Calculated properties

monoclinic CdAl<sub>4</sub>Se<sub>7</sub> [C2/c] was studied in evGW0@r2SCAN, where its calculated smallest direct gap equals 2.304 eV.
triclinic C<sub>20</sub>H<sub>16</sub>Br<sub>2</sub> [P-1] was studied in HSE06+D3, where its calculated smallest direct gap equals 4.337 eV and its hole mass (harmonic mean over directions) equals 6.305 m_e.